Simulation summary

Task: estimate the r2SCAN+rVV10 result for rhombohedral uranium difluoride dioxide (UO2F2) (R-3m, #166).
Answer: magnetic moment 0.00 μB/atom

Task: estimate the r2SCAN result for ScRhGe (Pnma).
Answer: magnetic moment 0.00 μB/atom